Computed values

When a neutral Se_Te center in ordered GeS0.5Se0.25Te0.25 (No. 160) (32 atoms per supercell, pure elements as reference) is calculated with DFT-HSE06 (remark: doubtful: it includes the strain energy of another functional's geometry), the formation energy is -0.35 eV.
When In2CS (No. 115) is calculated with PBE0+SOC, the computed band gap is 1.87 eV.
When the ordered Mg0.4Zn0.6S0.2Se0.8 (010) surface (No. 44) (8.1 Å thick film) is calculated with HISS, the computed smallest direct gap is 3.571 eV.
We ran DFT-HSE06 on ordered Ba0.5Sr0.5Bi2S6 (No. 12) and found that its volume is 29.0 Å³/atom.
We ran DFT-PBEsol on a neutral V_W center (site 1 of 2) in Al3MoW2N6 (No. 156) (48 atoms per supercell, pure elements as reference) (remark: doubtful: the cells may differ in a second way, such as a distortion that only some of them made, so their differences needn't come from the stated change) and found that its formation energy is 2.31 eV.
When a neutral Ge vacancy in BaRh3Ge2 (Imma) (36-atom cell, from the pure elements) is calculated with PET-MAD-S 1.6 (machine-learned potential), the formation energy is 2.95 eV.
We ran AM05 on SnPd5 (No. 155) (remark: doubtful: it includes the strain energy of another functional's geometry) and found that its formation energy is -0.36 eV/atom.
We ran AM05 on an Au_Rh center (site 2 of 2) in RhNb (No. 10) (1 out of 12) (remark: doubtful: it includes the strain energy of another functional's geometry) and found that its substitution energy is 0.38 eV.